We ran r2SCAN on Sc2TmLaO6(010) [Pmc21, #26] and found that its specific surface energy is 1.3 J/m^2. When VO2F(310) [Cc, #9] is calculated with r2SCAN (remark: may be polar), the specific surface energy is 0.5 J/m^2. We ran r2SCAN on the (101) surface of HgGa2SiAs4 [I-42m] and found that its specific surface energy is 0.7 J/m^2. When Cd2Mg6SeS7(001) [P-4m2, #115] is calculated with r2SCAN, the specific surface energy is 0.6 J/m^2. We ran r2SCAN on schafarzikite-type MgSb2O4(100) and found that its specific surface energy is 0.5 J/m^2. We ran r2SCAN on Ti2NaSbO6(02-21) [R3, #146] and found that its specific surface energy is 0.8 J/m^2. We ran r2SCAN+rVV10 on pyrite-type CdSe2(210) [Pa-3, #205] and found that its specific surface energy is 0.5 J/m^2. We ran r2SCAN on ScBiO3(11-20) [R3c, #161] (remark: perhaps lowered by a distortion) and found that its specific surface energy is 1.1 J/m^2. We ran r2SCAN on BeFe2As2(110) [P21/m, #11] and found that its specific surface energy is 1.0 J/m^2. We ran r2SCAN on YB6(100) [Pm-3m, #221] and found that its specific surface energy is 2.1 J/m^2. We ran r2SCAN+rVV10 on Cs3KNa2Y2O2F10(11-1) [C2/c, #15] and found that its specific surface energy is 0.6 J/m^2. When FeHg3S4(010) [Pmm2, #25] is calculated with r2SCAN, the specific surface energy is 0.3 J/m^2. We ran PBEsol on Cu4HfSc(111) [P4/mmm, #123] and found that its specific surface energy is 1.8 J/m^2. When the (010) surface of CaCuZnTa2N5 [Cc] is calculated with r2SCAN, the specific surface energy is 1.2 J/m^2. We ran r2SCAN+rVV10 on the (112) surface of Ta4WAs5 [I41] and found that its specific surface energy is 2.1 J/m^2. We ran r2SCAN on the (130) surface of SrIrO3 [Cmcm] and found that its specific surface energy is 1.2 J/m^2. When IrRhNdLaO6(001) [P21, #4] is calculated with r2SCAN, the specific surface energy is 1.7 J/m^2. When CrAl2MnN4(110) [I-4, #82] is calculated with r2SCAN (remark: may be polar), the specific surface energy is 2.0 J/m^2. We ran r2SCAN+rVV10 on HgAgRbTe2(111) [Pnma, #62] and found that its specific surface energy is 0.4 J/m^2. When Tc2CrC2(20-23) [P63/mmc, #194] (non-spin-polarized) is calculated with PBEsol, the specific surface energy is 3.5 J/m^2. We ran r2SCAN+rVV10 on In3Br4(110) [Pm-3m, #221] and found that its specific surface energy is 0.1 J/m^2. When the (230) surface of LiCaMgAlS4 [Pc] is calculated with r2SCAN (remark: perhaps lowered by a distortion), the specific surface energy is 0.6 J/m^2. When WAu4O5(100) [I-4, #82] is calculated with r2SCAN+U, the specific surface energy is 0.6 J/m^2. When BeNiSi(331) [F-43m, #216] (non-spin-polarized) is calculated with r2SCAN, the specific surface energy is 1.4 J/m^2.